Simulation summary

We ran r2SCAN + Landauer transport on N at the Σ11 (113)[1-10] symmetric tilt grain boundary in fcc Ir (interstitial, 2.72 solute atoms per nm²) (remark: this method missed its lab check on pure metals' clean boundaries; may not be converged) and found that its solute-induced increase in specific grain boundary resistance is 0.081 fΩ m², its specific resistance is 0.366 fΩ m², its average reflection probability R is 42.7 % and its Landauer conductance per unit cross-sectional area is 1.168 ×10¹⁵ S/m².

When Ta at the Σ9 (114)[1-10] symmetric tilt grain boundary in bcc Mo (substitutional solute on the Mo site, 2.37 atoms nm⁻²) is calculated with PBEsol + Landauer transport (remark: the same calculation in r2SCAN missed its lab check on pure metals' clean boundaries; may not be converged), the solute-induced increase in specific grain boundary resistance is -0.041 fΩ m², the specific resistance is 0.798 fΩ m², the average reflection probability R is 50.3 % and the Landauer conductance per unit cross-sectional area is 0.6300 ×10¹⁵ S/m².

We ran LAK + Landauer transport on B solute at the hcp Ru (21-31) twin boundary (at interstitial sites, 3.21 atoms nm⁻² of solute) (remark: the same calculation in r2SCAN missed its lab check on pure metals' clean boundaries; may not be converged) and found that its solute-induced increase in specific grain boundary resistance is -0.029 fΩ m², its specific resistance is 0.749 fΩ m², its average reflection probability R is 53.2 % and its Landauer conductance per unit cross-sectional area is 0.7102 ×10¹⁵ S/m².

When substitutional Ni on the Mo site at the (112)[1-10] symmetric tilt grain boundary of C11b MoSi2 (number of solute atoms per unit GB area = 1.22 nm⁻²) is calculated with LAK + Landauer transport (remark: the same calculation in r2SCAN missed its lab check on pure metals' clean boundaries; the functionals differ widely on the added resistance; may not be converged; sensitive to the cell, as the crystal has few channels), the solute-induced increase in specific grain boundary resistance is 5 fΩ m², the specific resistance is 21.4 fΩ m², the average reflection probability R is 71.3 % and the Landauer conductance per unit cross-sectional area is 0.03338 ×10¹⁵ S/m².

We ran PBEsol + Landauer transport on P on the Al site at the Σ3 (111)[1-10] symmetric tilt grain boundary of CsCl-type RuAl (number of solute atoms per unit GB area = 6.49 nm⁻²) (remark: the same calculation in r2SCAN missed its lab check on pure metals' clean boundaries; may not be converged) and found that its solute-induced increase in specific grain boundary resistance is 0.18 fΩ m², its specific resistance is 1.68 fΩ m², its average reflection probability R is 69.9 % and its Landauer conductance per unit cross-sectional area is 0.4164 ×10¹⁵ S/m².

When O at the Σ7 (321)[-111] symmetric tilt grain boundary in fcc Cu (interstitial, 1.05 solute atoms per nm²) is calculated with r2SCAN + Landauer transport (remark: this method missed its lab check on pure metals' clean boundaries; may not be converged), the solute-induced increase in specific grain boundary resistance is 0.118 fΩ m², the specific resistance is 0.275 fΩ m², the average reflection probability R is 23.9 % and the Landauer conductance per unit cross-sectional area is 0.8708 ×10¹⁵ S/m².

When interstitial O at the Σ11 (113)[1-10] symmetric tilt grain boundary in fluorite CoSi2 (number of solute atoms per unit GB area = 1.07 nm⁻²) is calculated with r2SCAN + Landauer transport (remark: this method missed its lab check on pure metals' clean boundaries; may not be converged), the solute-induced increase in specific grain boundary resistance is 0.15 fΩ m², the specific resistance is 2.14 fΩ m², the average reflection probability R is 63.1 % and the Landauer conductance per unit cross-sectional area is 0.2955 ×10¹⁵ S/m².

We ran LAK + Landauer transport on P substituting for Al at the Σ11 (113)[1-10] symmetric tilt grain boundary in L12 Al3Sc (0.9 solute atoms per nm²) (remark: the same calculation in r2SCAN missed its lab check on pure metals' clean boundaries; may not be converged) and found that its solute-induced increase in specific grain boundary resistance is -0.070 fΩ m², its specific resistance is 1.71 fΩ m², its average reflection probability R is 49.3 % and its Landauer conductance per unit cross-sectional area is 0.2893 ×10¹⁵ S/m².

We ran r2SCAN + Landauer transport on a symmetric Σ5 [001] tilt grain boundary on the (310) plane of CsCl-type NiAl containing Ta in place of Al (number of solute atoms per unit GB area = 1.29 nm⁻²) (remark: this method missed its lab check on pure metals' clean boundaries; may not be converged) and found that its solute-induced increase in specific grain boundary resistance is 0.236 fΩ m², its specific resistance is 0.810 fΩ m², its average reflection probability R is 44.8 % and its Landauer conductance per unit cross-sectional area is 0.5527 ×10¹⁵ S/m².

We ran PBEsol + Landauer transport on F at the Σ3 (112)[1-10] symmetric tilt grain boundary in fcc Rh (substituting for Rh, 5.65 solute atoms per nm²) (remark: the same calculation in r2SCAN missed its lab check on pure metals' clean boundaries; may not be converged) and found that its solute-induced increase in specific grain boundary resistance is 0.241 fΩ m², its specific resistance is 0.627 fΩ m², its average reflection probability R is 59.0 % and its Landauer conductance per unit cross-sectional area is 0.9412 ×10¹⁵ S/m².

When interstitial H at the (131) twin boundary of C54-TiSi2 (1.37 solutes/nm², a < b < c setting) is calculated with LAK + Landauer transport (remark: the same calculation in r2SCAN missed its lab check on pure metals' clean boundaries; may not be converged), the solute-induced increase in specific grain boundary resistance is 0.030 fΩ m², the specific resistance is 1.94 fΩ m², the average reflection probability R is 54.9 % and the Landauer conductance per unit cross-sectional area is 0.2832 ×10¹⁵ S/m².

We ran LAK + Landauer transport on the S_Si substitutional defect at the (111) twin boundary of MnP-type NiSi (number of solute atoms per unit GB area = 0.88 nm⁻²) (remark: the same calculation in r2SCAN missed its lab check on pure metals' clean boundaries; may not be converged) and found that its solute-induced increase in specific grain boundary resistance is 0 fΩ m², its specific resistance is 1.62 fΩ m², its average reflection probability R is 49.6 % and its Landauer conductance per unit cross-sectional area is 0.3059 ×10¹⁵ S/m².